* Li5PuO6 (C2/m): r2SCAN+U atomic volume 9.4 Å³/atom
* Pd9Zn2Bi (P4/mmm): r2SCAN atomic volume 15.4 Å³/atom
* Ba6RhSn2 (P2_1/c, monoclinic): r2SCAN atomic volume 45.1 Å³/atom
* Y2IrGa3 (P6_3/mmc, hexagonal): r2SCAN atomic volume 18.6 Å³/atom